Relaxed structures from a DFT study of the aqueous cleavage of the B-O bond of B(OH)F-OSi(OH)3 (a cluster model of borosilicate glass) by H2F3⁻; 3 further explicit waters

They can include metastable forms and fragments. Learned potentials proposed many of the starting structures.

The reactants' complex (1 B, 4 F, 12 H, 8 O and 1 Si atoms, charge -1, singlet), relaxed in B3LYP-D4 in a continuum of water:
26
pbc="F F F"
O -3.402 -0.536 -1.496
Si -2.216 -0.216 -0.418
O -2.445 -1.283 0.785
O -2.314 1.345 0.012
O -0.706 -0.448 -1.046
B -0.019 -1.421 -1.7
O 1.321 -1.443 -1.822
F -0.704 -2.435 -2.29
F 0.771 -3.58 0.883
F -0.331 2.235 1.378
F -0.23 -1.774 2.05
O 2.448 0.487 -0.344
O 1.117 2.763 -0.792
O 1.078 0.343 1.895
H -3.577 0.11 -2.197
H -1.643 -1.51 1.328
H -1.565 1.729 0.555
H 1.778 -0.717 -1.32
H 0.538 -0.526 1.954
H 0.353 -2.817 1.376
H 3.413 0.577 -0.32
H 2.078 1.381 -0.593
H 1.598 3.598 -0.693
H 0.557 2.683 0.021
H 1.676 0.292 1.085
H 0.426 1.163 1.709

The products' complex (1 B, 4 F, 12 H, 8 O and 1 Si atoms, charge -1, singlet), relaxed in B3LYP-D4 in a continuum of water:
26
pbc="F F F"
O 0.084 0.933 -1.423
Si 1.161 -0.274 -1.762
O 2.012 0.014 -3.131
O 2.315 -0.357 -0.618
O 0.274 -1.624 -1.964
B -2.47 -1.021 0.262
O -1.521 -2.048 -0.029
F -3.431 -0.96 -0.764
F 0.216 -2.681 1.964
F -3.083 -1.171 1.521
F 1.614 -0.845 1.85
O -0.184 1.093 2.094
O 0.86 2.937 0.222
O -1.834 0.38 0.301
H 0.419 1.721 -0.923
H 1.526 0.08 -3.967
H 2.055 -0.542 0.323
H 0.87 -1.859 1.924
H -1.228 0.565 -0.477
H -0.952 -2.279 0.736
H 0.205 1.83 1.575
H 0.513 0.39 2.074
H -0.428 -1.815 -1.28
H 0.429 3.798 0.102
H 1.81 3.132 0.273
H -1.233 0.603 1.116

An intermediate (1 B, 4 F, 12 H, 8 O and 1 Si atoms, charge -1, singlet), relaxed in B3LYP-D4 in a continuum of water:
26
pbc="F F F"
O 0.551 -1.918 2.868
Si 0.509 -0.895 1.584
O 2.035 -0.596 1.091
O -0.219 0.504 2.075
O -0.42 -1.59 0.47
B -0.321 -2.202 -0.824
O -0.154 -1.157 -1.858
F 0.78 -3.112 -0.899
F 0.673 2.625 -1.043
F 0.864 2.814 1.26
F -1.506 -2.949 -1.092
O -1.275 1.107 -1.51
O 2.163 0.361 -1.415
O -2.539 1.056 0.719
H 0.93 -1.591 3.697
H 2.158 -0.21 0.18
H 0.219 1.356 1.843
H -0.241 -1.51 -2.756
H 0.784 2.75 0.219
H -3.178 0.329 0.781
H -0.86 0.173 -1.663
H -0.502 1.751 -1.34
H 1.429 -0.216 -1.723
H 1.742 1.245 -1.34
H -1.829 1.067 -0.643
H -1.794 0.806 1.319

An intermediate (1 B, 4 F, 12 H, 8 O and 1 Si atoms, charge -1, singlet), relaxed in B3LYP-D4 in a continuum of water:
26
pbc="F F F"
O 0.623 -1.559 3.22
Si 0.602 -0.471 1.994
O 2.139 -0.218 1.492
O -0.082 0.84 2.671
O -0.326 -0.947 0.735
B -0.121 -1.897 -0.325
O 0.24 -1.185 -1.626
F -1.298 -2.612 -0.598
F 0.742 2.766 -0.902
F -0.114 3.002 1.202
F 0.94 -2.782 -0.051
O -1.722 0.223 -2.482
O 2.088 0.564 -1.13
O -2.499 0.671 0.068
H 1.021 -2.426 3.051
H 2.257 0.072 0.556
H -0.116 1.67 2.128
H -0.55 -0.65 -2.015
H 0.308 2.881 0.153
H -3.319 0.239 0.348
H 1.625 1.448 -1.099
H -2.377 -0.298 -2.972
H 1.004 -0.526 -1.509
H 2.858 0.665 -1.711
H -2.147 0.436 -1.608
H -1.777 0.095 0.409

An intermediate (1 B, 4 F, 12 H, 8 O and 1 Si atoms, charge -1, singlet), relaxed in B3LYP-D4 in a continuum of water:
26
pbc="F F F"
O 0.006 3.13 0.261
Si 0.432 1.751 -0.514
O -0.839 1.057 -1.287
O 1.475 2.234 -1.678
O 1.109 0.747 0.554
B 1.415 -0.632 0.754
O 0.609 -1.169 1.825
F 2.805 -0.817 1.001
F 1.159 -1.402 -0.492
F -2.712 -0.665 -0.153
F -1.4 2.39 2.471
O -1.287 -2.514 -0.623
O 2.505 -0.131 -2.639
O -1.702 0.03 2.307
H -0.509 2.993 1.087
H -1.5 0.536 -0.792
H 1.909 1.481 -2.147
H -0.826 -0.437 2.169
H 2.142 -0.408 -3.495
H 0.767 -2.107 1.997
H -0.369 -2.153 -0.612
H -1.43 -2.859 -1.52
H -2.111 -1.503 -0.376
H 2.089 -0.728 -1.987
H -1.527 1.346 2.396
H -2.21 -0.17 1.493
